DFT results

At the DFT-PBEsol level, ordered Ge₁.₅Si₁.₅N₄ (space group C2, No. 5) (ε_[001] = -2%, uniaxial) shows a longest Ge–X distance (X = first-shell neighbor) of 1.861 Å and an average Poisson strain of 0.710 %.